First-principles data

1. amorphous In-Ga-Zn oxide (In:Ga:Zn = 1:1:2), O atom (bonded to 2 In, 1 Ga and 1 Zn; 3.65 Å from the defect) at interstitial H (charge -1; as H on metal; nearest metals Ga at 1.6 Å, In at 2.2 Å, Zn at 2.6 Å, Zn at 2.7 Å and Ga at 3.6 Å): LAK on r2SCAN geometries (remark: such values missed their lab check; a learned potential made the glass; usually not the lowest form at this charge; includes a lasting rearrangement of the glass) quadrupole coupling C_Q of ¹⁷O 2.70 MHz
2. amorphous In-Zn oxide (In:Zn = 5:1), O atom (bonded to 1 In and 3 Zn at 1.91 to 2.26 Å), defect-free, quenched sample 3: r2SCAN meta-GGA (remark: such values missed their lab check; a learned potential made the glass) quadrupole coupling C_Q of ¹⁷O -2.78 MHz, field-gradient asymmetry η 0.66
3. Sn on Ga's site near the interface of amorphous Al2O3 on amorphous InGa3Zn2O8, 6.3 Å into the amorphous InGa3Zn2O8 from interface 1, at a site bonded to 4 O: TASK (remark: one site in one model; shallow levels aren't counted) stable charge across the gap of amorphous InGa3Zn2O8 1 e
4. RuO2* → RuO* + O* on Al/Ru-terminated RuAl(110): harmonic transition-state theory on RPBE//rev-vdW-DF2 log10 of the forward rate constant in s⁻¹ (200 °C) 11.7, log10 of the forward rate constant in s⁻¹ (300 °C) 12.0, log10 of the forward rate constant in s⁻¹ (400 °C) 12.1, log10 of the backward rate constant in s⁻¹ (300 °C, per site at unit coverages) 6.4, log10 of the reaction probability per collision from the gas (300 °C) 0.0